Crystal & Symmetry & Case & Theory & Work function [eV] \\
\hline
NbSiC$_2$ & - & (11$\bar{2}$0)-oriented film, t ≈ 8 Å, outermost Nb atoms replaced with W & DFT-PBEsol & 4.70 \\
HfTiSiGe & Pm & (010) surface, 5.5 Å film & DFT-PBEsol & 4.01 \\